First-principles data

Rb4K2OTe2 in I4/mmm was studied in MS0, where its volume per atom equals 37.4 Å³ per atom. CaTiCu2 in P4/mmm was studied in LDA, where its magnetic moment equals 0.00 μ_B/atom. ferroelectric orthorhombic ZrO<sub>2</sub> was studied in HSE06+BSE, where its refractive index at λ = 589 nm from the Bethe–Salpeter equation equals 2.343. In the lab, ZrO2 (phase not stated) shows a refractive index of 2.05. Sn2Ge3SiN8 in R3m (-1.5% uniaxial strain along [0001]) was studied in PET-OMat-S (machine-learned potential), where its volume per atom equals 11.0 Å³ per atom. Within PET-OMAD-S (machine-learned potential), Mg<sub>2</sub>Ti<sub>2</sub>Zr in I4/mmm (remark: doubtful: it relaxed to a cell whose proportions differ from the given one's by over 8%) is found to have a lowest optical phonon frequency at Γ (imaginary shown as negative) of 103.2 cm⁻¹. NaBrF<sub>2</sub> in P6<sub>3</sub>/mmc was studied in PBEsol, where its electron effective mass m* equals 0.81 m₀. Within AM05, SnGe3Si6 in R3m (remark: doubtful: it includes the strain energy of another functional's geometry) is found to have a ΔE<sub>f</sub> of 0.07 eV per atom. Within TM, ScHfMo4 in F-43m is found to have a ΔE<sub>f</sub> of -0.05 eV per atom. Within PBEsol, Na<sub>2</sub>Ga<sub>2</sub>O<sub>2</sub>SSe in Pm (+2% biaxial strain in the (001) plane, other dimensions held) is found to have a lowest optical phonon frequency at Γ (imaginary shown as negative) of 72.62 cm⁻¹, a one-third of the trace of the high-frequency dielectric tensor of 4.056 and an isotropically averaged refractive index n(λ → ∞) of 2.014. VMo<sub>5</sub> in Cmmm was studied in r2SCAN (remark: without LO-TO splitting), where its highest optical phonon frequency at Γ equals 294 cm⁻¹. Within HSE06, SrCaLa<sub>4</sub>C<sub>2</sub>Sn<sub>2</sub> in I4/mmm is found to have a compression modulus of 59 GPa. Within r2SCAN+rVV10, In<sub>3</sub>Al<sub>2</sub>NSb<sub>4</sub> in Imm2 is found to have a density of states within about 0.2 eV of the Fermi energy of 0.066 states/eV per atom. TaCoRh in C2/m (-0.5% biaxial strain in the (001) plane) was studied in PBEsol (remark: without LO-TO splitting), where its highest optical phonon frequency at Γ equals 259 cm⁻¹. Within r2SCAN, Na2PbHgCl6 in R3 is found to have a one-third of the trace of the high-frequency dielectric tensor of 3.513 and an isotropically averaged refractive index n(λ → ∞) of 1.874. Nb<sub>2</sub>PtAl<sub>3</sub> in Cmmm (-1% biaxial strain in the (001) plane) was studied in r2SCAN+rVV10, where its density of states within about 0.2 eV of the Fermi energy equals 0.284 states/eV per atom. BaNi<sub>2</sub>Pb<sub>2</sub>O<sub>7</sub> in I4/mmm (on the lattice of BaNi2Sn2O7) was studied in PBEsol, where its magnetic moment equals 0.29 μ_B/atom.